## 1T-PtSe<sub>2</sub> (P-3m1, trigonal), 2D sheet, 1L
LDA results
conduction band minimum below the vacuum level: 4.54 eV

## In<sub>3</sub>GaN<sub>3</sub>As(11-20) surface (P3m1, trigonal), 7.1 Å thick layer
r2SCAN+rVV10 results
conduction band minimum below the vacuum level: 4.58 eV

## LiInTe<sub>2</sub>(11-20) surface (P3m1, trigonal), 9.0 Å thick layer
PBEsol results
conduction band minimum below the vacuum level: 4.47 eV

## CsKF2 (P4/mmm), (110) surface, 5.8 Å film
PBE results
conduction band minimum below the vacuum level: 0.85 eV

## CaHfO2F2 (R3m), (11-20) surface, 5.6 Å film
HSE06@PBE results
conduction band minimum below the vacuum level: 2.38 eV

## TlGaSe<sub>2</sub>(1 0 0) surface (I4/mcm, tetragonal), 11.7 Å thick layer
LDA results
conduction band minimum below the vacuum level: 5.19 eV

## CuPt-ordered In<sub>0.5</sub>Ga<sub>0.5</sub>As(11-20) surface (R3m, rhombohedral), 6.2 Å thick layer
PBE results
conduction band minimum below the vacuum level: 4.49 eV

## β-Li<sub>2</sub>SO<sub>4</sub>(1 0 0) surface, 8.1 Å thick layer
LDA results
conduction band minimum below the vacuum level: 1.67 eV

## wurtzite InSb(11-20) surface (P6<sub>3</sub>mc, hexagonal), 6.9 Å thick layer
HSE06 results
conduction band minimum below the vacuum level: 4.04 eV
measured: InSb (F-43m): electron affinity 4.59 eV (300 K)

## WSSe (P-3m1, trigonal), 2D sheet, 2-layer stack
optB88-vdW results
conduction band minimum below the vacuum level: 3.69 eV

## Ca<sub>2</sub>VN<sub>3</sub>(0 0 1) surface (C2/c, monoclinic), 11.5 Å thick layer
PBE results
conduction band minimum below the vacuum level: 2.91 eV

## Y<sub>2</sub>O<sub>3</sub>(0001) surface (R-3c, rhombohedral), 10.1 Å thick layer
HSE06@PBE results
conduction band minimum below the vacuum level: 0.99 eV
measured: Y2O3 (Ia-3): electron affinity 1.84 eV

## SbN, 2D sheet
LDA results
remark: doubtful: it relaxed to a cell whose proportions differ from the given one's by over 8%
conduction band minimum below the vacuum level: 3.24 eV

## K<sub>2</sub>Pb<sub>2</sub>PSb(11-20) surface (P3m1, trigonal), 4.4 Å thick layer
LDA results
conduction band minimum below the vacuum level: 3.04 eV

## perovskite NaMgF<sub>3</sub>(1 0 0) surface (Pnma, orthorhombic), 8.2 Å thick layer
r2SCAN results
conduction band minimum below the vacuum level: 1.75 eV

## zircon-type YAsO4 (I41/amd), (110) surface, 5.0 Å film
HSE06@PBE results
conduction band minimum below the vacuum level: 3.38 eV

## CsI<sub>3</sub>(0 0 1) surface (Pnma, orthorhombic), 15.1 Å thick layer
PBEsol results
conduction band minimum below the vacuum level: 4.01 eV

## ordered Sn<sub>0.5</sub>Ge<sub>0.5</sub>Se (P2<sub>1</sub>/m, monoclinic), 2D sheet, 2-layer stack
HSE06@PBE results
conduction band minimum below the vacuum level: 3.81 eV

## ordered In<sub>0.25</sub>Al<sub>0.75</sub>N(11-20) surface (P3m1, trigonal), 8.0 Å thick layer
PBEsol results
conduction band minimum below the vacuum level: 3.97 eV

## ordered In<sub>0.25</sub>Ga<sub>0.75</sub>P(0 1 0) surface (Cm, monoclinic), 9.8 Å thick layer
PBE+D3(BJ) results
conduction band minimum below the vacuum level: 4.26 eV

## InN(10-10) surface, 12.3 Å thick layer
PBEsol results
conduction band minimum below the vacuum level: 4.96 eV
measured: InN (P63mc): electron affinity 5.8 eV (approximate value)

## GeSe, 2D sheet
MS2 results
conduction band minimum below the vacuum level: 3.31 eV

## orthorhombic ZnSiN2 (Pna21), (100) surface, 13.2 Å film
PBE results
conduction band minimum below the vacuum level: 3.51 eV

## CaF2 (Pnma), (010) surface, 7.3 Å film
PBE+D3(BJ) results
conduction band minimum below the vacuum level: 1.41 eV